{"formula": "SrPbSSe", "sg": "R3m, No. 160", "xc": "HSE06", "m_e* [m_0]": 0.25}